When the etch step (*N)2(*NH)Si(SH) + HCl(g) → (*N)2(*NH)SiCl + H2S(g) (HCl replacing SH) on β-Si3N4(0001) with 6.0 NH2 and 6.0 NH per nm² (1.50 nm² cell) is calculated with rev-vdW-DF2//r2SCAN+rVV10 (remark: r2SCAN+rVV10 missed its lab check on barriers; a higher saddle may lie on the way; a lower path may exist; a proton is already shared or passed in the adsorbed state; the saddle may be that of another motion), the activation barrier relative to the adsorbed reactants is 2.06 eV. We ran HSE06-D3(BJ)//r2SCAN+rVV10 with a ωB97M-V cluster correction on the etch step (*O)2SiF2 + HF(g) → (*O)SiF3 + *OH (HF breaking the Si-O back bond; once the site has reacted with 1 HF) on (10-10) α-quartz SiO2 bearing 7.6 vicinal OH groups per nm² (1.31 nm² surface cell) (remark: r2SCAN+rVV10 missed its lab check on barriers) and found that its activation barrier relative to the adsorbed reactants is 1.67 eV, its ΔE‡ measured from the separated reactants is 0.96 eV and its reverse activation barrier is 1.23 eV. We ran HSE06-D3(BJ)//r2SCAN+rVV10 on the etch step (*Ge)2(*GeH)Ge• + CF4(g) → (*Ge)2(*GeH)GeF + CF3(g) (the dangling bond taking F from CF4) on Ge(100)-(2×1), with one H on each dimer atom (1.28 nm² cell) (remark: this method missed its lab check on barriers; semilocal DFT tends to lower or remove radicals' barriers) and found that its activation barrier relative to the adsorbed reactants is 1.78 eV, its ΔE‡ measured from the separated reactants is 1.62 eV, its activation energy of the reverse reaction starting from the adsorbed products is 0.98 eV and its overall energy barrier (largest increase from any state to a subsequent one, including desorption) is 1.78 eV. When the reaction SbH3(g) → SbH2* + H* (dissociative adsorption) at the two atoms of the upper terrace's last dimer (bare Si and bare Si) on otherwise hydrogen-terminated Si(001) 2x1 surface with rebonded SB-type steps (4.73 nm² surface cell) is calculated with RPBE//r2SCAN+rVV10 (remark: r2SCAN+rVV10 missed its lab check on barriers; a barrierless path may exist; a lower path may exist), the activation barrier relative to the adsorbed state is 0.13 eV, the apparent barrier referenced to separated reactants is 0.17 eV, the barrier for the reverse reaction is 2.27 eV and the energetic span of the reaction path (largest rise from any state to a later one) is 0.17 eV.